unsupported 8-cation-layer (101) slab cleaved from ferroelectric o-ZrO2 (Pca21), P ∥ c, 3 NH3(ads) per face, 37 Å² cell / PBEsol on r2SCAN+rVV10 geometries (remark: not checked against measurements; it may have no barrier to the lower form; sensitive to the arrangement of H; only metastable) / E_vac at the face with positive polarisation charge referenced to E_vac at the face with negative polarisation charge: -1.73 eV
unsupported 8-cation-layer (101) slab cleaved from ferroelectric o-HfO2 (Pca21), polar axis along c, clean surfaces / r2SCAN+rVV10 (remark: not checked against measurements; it may have no barrier to the lower form; only metastable) / E_vac at the face with positive polarisation charge referenced to E_vac at the face with negative polarisation charge: -2.63 eV